Simulation summary

crystal; space group; case; functional; remark; gallium-69 contact hyperfine constant [MHz]; b(⁶⁹Ga) (axial hf term, A∥ = a + 2b) [MHz]
wurtzite gallium nitride; P6₃mc, No. 186; Ni dopant on a Ga site, charge 0, spin 3/2, about C3v symmetry, nucleus: Ga with 4 N at 1.95 Å, 5.51 Å from the atom with the most spin, mean of 3 alike; r2SCAN on HSE06 geometries; "the isotropic part lacks core polarization; in a test radical the isotropic part was over 25% off the all-electron value"; -1.28; 0.12